## aluminum nitride AlN (P63mc, No. 186), embedded four-layer slab with cubic stacking on (0001), both interfaces combined
LDA on r2SCAN geometries results
electron potential-energy step across the fault, towards the cation face: -1.112 eV

## Hf0.5Zr0.5O2:(In,Ta) in the polar Pca2₁ phase, on 6.25% and 6.25% of cation sites respectively, unstressed, disorder represented by a single Hf14Zr14In2Ta2O64 quasirandom cell
DFT-PBEsol results
remark: not checked against measurements
Hill-averaged bulk modulus: 206 GPa
arithmetic mean of the Voigt and Reuss shear moduli: 104 GPa

## 4H-SiC, fluorine incorporated on the carbon sublattice paired with a silicon vacancy, 4H polytype, charge -1, on the Si site with 4 C at 1.88 to 1.89 Å and the C site with 4 Si at 1.88 to 1.90 Å, atom: F with 3 Si at 1.91 to 2.36 Å, part of the defect
r2SCAN ΔSCF results
remark: such values missed their lab check, which had only other elements
initial-state contribution to the F 1s core-level shift relative to substitutional F on the C site in charge state +1: -0.12 eV

## Al(C2H5)2(CH3)(ads) → Al(C2H5)2(ads) + CH3(ads) on Al3Ti(110) with Al termination
optB88-vdW//rev-vdW-DF2 results
remark: this method puts whole depositions too far uphill
ΔEr (each adsorbed species calculated separately): -0.16 eV

## an antiparallel bilayer of WSi2N4 in AbBcBbA BaAcAaB stacking, sites lettered from the bottom, anions in capitals
rev-vdW-DF2 results
remark: not checked against measurements
rigid-layer shear (C) mode frequency: 20.4 cm⁻¹
layer-breathing mode (LBM) frequency for rigid layers: 28.7 cm⁻¹

## a-InZnO (In:Zn = 1:1), In atom (bonded to 5 O at 2.07 to 2.33 Å), pristine, quenched model 3
DFT-r2SCAN results
remark: such values missed their lab check, which had only other elements; a learned potential made the glass
¹¹⁵In quadrupolar coupling constant C_Q: 237 MHz
asymmetry parameter of the nuclear quadrupole interaction: 0.86

## the reaction BF* → B* + F* on Mo(321) precovered with 23.4 B per nm², 1.11 nm² cell
harmonic transition-state theory on r2SCAN+rVV10//rev-vdW-DF2 results
remark: the same calculation in rev-vdW-DF2 missed its lab check on clean surfaces' barriers; the surface itself rearranges; the layer rearranges into a lower form than its reference; the layer has a lower arrangement that the search missed
common logarithm of the rate constant of the back reaction in s⁻¹ per site, at 300 °C and unit coverages: 7.7

## hafnium zirconium oxide HfZrO4 (Pc, No. 7), titanium incorporated on the hafnium sublattice, polar orthorhombic phase, Hf and Zr in alternate (001) planes, charge -2, spin 1, about C1 symmetry, nucleus: O with 1 Zr at 2.03 Å, 1 Hf at 2.06 Å and 1 Ti at 2.15 Å, 2.15 Å from the atom with the most spin
DFT-HSE06 results
l = 1 component of the spin population in the atom's PAW sphere: -0.004 electrons

## clean TiN (100) facet, inhibitor layer of acetic acid (bound by AcOH → C2H3O2* + ½ H2), simulation cell cross-section 1.78 nm²
optB88-vdW//r2SCAN+rVV10 results
remark: r2SCAN+rVV10 missed its lab check on layers' densities and losses
reaction energy per added molecule from 3.9 to 4.5 per nm²: -2.48 eV
reaction energy per added molecule from 4.5 to 5 per nm²: -2.50 eV
reaction energy per added molecule from 5 to 5.6 per nm²: -2.49 eV
reaction energy per added molecule from 5.6 to 6.2 per nm²: 0.41 eV

## amorphous InGaZnO4, Zn atom (bonded to 4 O; 3.91 Å from the defect) at interstitial H (charge -1; as a hydroxyl; nearest metals Ga at 2.4 Å, Ga at 2.5 Å, Zn at 2.8 Å, Ga at 2.9 Å and Ga at 3.1 Å)
LAK on r2SCAN geometries results
remark: such values missed their lab check; a learned potential made the glass; metals trap two of the electrons, and in HSE06 such forms are almost never as stable as charge +1
⁶⁷Zn C_Q: 23.5 MHz

## organosilicate glass (SiCOH) with CH3/Si = 2/3 (Si27C18O45H54 model), reaction Si-O + H2S → Si-SH + H-O of one molecule with one Si-O bond, 3 typical bonds, averaged
PBE0-D3(BJ) on r2SCAN+rVV10 geometries results
remark: the same calculation in r2SCAN+rVV10 missed its lab check on reaction energies; the glass is a bond-switching model
energy of reaction from the separated gas molecule and glass, negative when energetically favored: 0.72 eV

## the aqueous conversion of [Cu(NH3)4(H2O)2]²⁺ (octahedral, doublet) to [Cu(NH3)4(H2O)]²⁺ (square pyramidal, doublet), balanced by liquid water
LC-ωPBE-D3(BJ)/SMD//B3LYP-D4 with no outer waters results
remark: not checked against measurements
standard ΔG at 25 °C: -9.7 kJ/mol